DFT results

At the SevenNet-l3i5 (machine-learned potential) level, a neutral Bi vacancy (V_{Bi}) in Bi1 C3 Ti4 [R-3m] (32-atom cell, from the pure elements) shows an E_form of 0.36 eV.

At the DFT (LDA) level, the (0001) surface of Ir2Rh [P-3m1] (6.6 Å film) shows a DOS within ~0.2 eV of EF of 1.476 states/eV per atom.

According to DFT (r2SCAN), Ga5 Sb3 Se3 [Pmm2] has an enthalpy of formation of -0.41 eV atom⁻¹.

At the hybrid DFT (HSE06) level, Ag1 O6 V2 [P-1] shows a total magnetic moment per atom of 0.11 Bohr magnetons per atom.